Simulation summary

Formula	Case	Functional	Remark	0 K thermochemical threshold energy [eV]
electron-attachment-induced cleavage of vapor-phase GeH3(SiH3) into neutral GeH2(SiH3) and the atomic hydrogen anion	-	B2GP-PLYP-D3(BJ)//ωB97X-D3(BJ)	not checked against measurements	2.89
the gas-phase dissociative ionization e⁻ + 1-C4H8 → allyl⁺ + CH3 + 2 e⁻	parent molecule: 1-butene, allyl: allyl radical	CCSD(T)//ωB97X-D3(BJ)	-	11.25
the gas-phase dissociative electron attachment e⁻ + In(CH2tBu)Cl2 → In(CH2tBu)Cl + Cl⁻	-	B2GP-PLYP-D3(BJ)//ωB97X-D3(BJ)	not checked against measurements	0.38
gas-phase dissociative ionization e⁻ + Hf(CF3)(OMe)3 → Hf(CF3)(OMe)2 + OCH3⁺ (rearranged) + 2 e⁻	-	B2GP-PLYP-D3(BJ)//ωB97X-D3(BJ)	not checked against measurements	12.71
OAc⁻ + Sn DEA channel of gaseous Sn(OAc)	-	PBE0-D3(BJ)//ωB97X-D3(BJ)	not checked against measurements; an atom's spin-orbit lowering may be too small	0.88
gas-phase dissociative ionization e⁻ + BMeF → BMe⁺ + F + 2 e⁻	-	CCSD(T)//ωB97X-D3(BJ)	not checked against measurements	14.72
gas-phase dissociative ionization e⁻ + TiCpBr → TiCp⁺ + Br + 2 e⁻	-	B2GP-PLYP-D3(BJ)//ωB97X-D3(BJ)	not checked against measurements	10.42
gas-phase negative ion production via e⁻ + CHF=CF → C2F2 + H⁻	parent molecule: 1,2-difluorovinyl radical	ωB97M-V//ωB97X-D3(BJ)	not checked against measurements	1.91
MoOF⁺ formation from gas-phase MoOF2 (e⁻ + MoOF2 → MoOF⁺ + F + 2e⁻)	-	r2SCAN-D4//ωB97X-D3(BJ)	not checked against measurements	14.22
the gas-phase dissociative ionization e⁻ + PdF3 → PdF2 + F⁺ + 2 e⁻	-	r2SCAN-D4//ωB97X-D3(BJ)	not checked against measurements; a ground state's spin is unsure	19.91
SiS⁺ formation from gas-phase SiS2 (e⁻ + SiS2 → SiS⁺ + S + 2e⁻)	-	ωB97M-V//ωB97X-D3(BJ)	not checked against measurements	13.59
gas-phase dissociative electron attachment e⁻ + RhCp(CO)(PF3) → RhCp(CO)⁻ + PF3	-	ωB97M-V//ωB97X-D3(BJ)	not checked against measurements	0.83
gas-phase dissociative electron attachment e⁻ + MoCl3(PMe3) → MoCl2(PMe3) + Cl⁻	-	PBE0-D3(BJ)//ωB97X-D3(BJ)	not checked against measurements; a ground state's spin is unsure	0.09
gas-phase dissociative electron attachment e⁻ + ZnMe(CF3) → ZnMe⁻ + CF3	-	PBE0-D3(BJ)//ωB97X-D3(BJ)	not checked against measurements	2.27
the gas-phase ion-pair formation e⁻ + GeH2I → GeH2⁺ (as loosely held pieces) + I⁻ + e⁻	-	CCSD(T)//ωB97X-D3(BJ)	not checked against measurements	7.70
gas-phase dissociative electron attachment e⁻ + SiH3(StBu) → SiH3 + StBu⁻	-	r2SCAN-D4//ωB97X-D3(BJ)	not checked against measurements	1.46
gas-phase dissociative ionization e⁻ + WF6(NMe3) → WF5(NMe3)⁺ + F + 2 e⁻	-	r2SCAN-D4//ωB97X-D3(BJ)	not checked against measurements	11.65
IrCl + H⁺ + 2e⁻ channel in the electron ionization of gas-phase IrHCl	-	PBE0-D3(BJ)//ωB97X-D3(BJ)	not checked against measurements	16.49
dissociative attachment process e + ReF6 → F + ReF5⁻ in the gas phase	-	PBE0-D3(BJ)//ωB97X-D3(BJ)	not checked against measurements	0.71
the gas-phase dissociative ionization e⁻ + BHF → BH + F⁺ + 2 e⁻	-	B2GP-PLYP-D3(BJ)//ωB97X-D3(BJ)	not checked against measurements	23.80
gas-phase ion-pair formation e⁻ + GaH3(NHMe2) → GaH3⁻ + HNMe2⁺ + e⁻	-	CCSD(T)//ωB97X-D3(BJ)	not checked against measurements	9.11
ion-pair production in the gas phase (e + GeHBr3 → GeBr3⁺ + H⁻ + e)	-	r2SCAN-D4//ωB97X-D3(BJ)	not checked against measurements	10.50
gas-phase dissociative ionization e⁻ + BHMe2 → BMe2⁺ + H + 2 e⁻	-	r2SCAN-D4//ωB97X-D3(BJ)	not checked against measurements	10.30
the gas-phase ion-pair formation e⁻ + BCl2(OH2) → BCl2⁻ + H2O⁺ + e⁻	-	r2SCAN-D4//ωB97X-D3(BJ)	not checked against measurements	11.63
the gas-phase dissociative electron attachment e⁻ + BBr3(PMe3) → BBr2(PMe3)⁻ + Br	-	r2SCAN-D4//ωB97X-D3(BJ)	not checked against measurements	3.46
the gas-phase dissociative electron attachment e⁻ + RhCp(N2) → RhCp⁻ + N2	-	B2GP-PLYP-D3(BJ)//ωB97X-D3(BJ)	not checked against measurements; a ground state's spin is unsure	0.29
the gas-phase dissociative electron attachment e⁻ + BMe2(OCH2CF3) → BMe(OCH2CF3) + CH3⁻	-	ωB97M-V//ωB97X-D3(BJ)	not checked against measurements	4.46
electron-attachment-induced cleavage of vapor-phase CoF2(NH2) into neutral CoF(NH2) and the atomic fluorine anion	-	PBE0-D3(BJ)//ωB97X-D3(BJ)	not checked against measurements	0.20
gas-phase dissociative ionization e⁻ + Mo(Me-amd)2 → Mo(Me-amd)⁺ + Me-amd + 2 e⁻	Me-amd: N,N'-dimethylacetamidinato	B2GP-PLYP-D3(BJ)//ωB97X-D3(BJ)	not checked against measurements	10.18
dissociative attachment process e + NbH4 → H + NbH3⁻ in the gas phase	-	ωB97M-V//ωB97X-D3(BJ)	not checked against measurements	1.41
the gas-phase dissociative electron attachment e⁻ + SnMe(vinyl) → Sn(vinyl)⁻ + CH3	-	CCSD(T)//ωB97X-D3(BJ)	not checked against measurements	1.30
gas-phase dissociative ionization e⁻ + BH2(SMe) → BH2 + SMe⁺ + 2 e⁻	-	CCSD(T)//ωB97X-D3(BJ)	not checked against measurements	13.97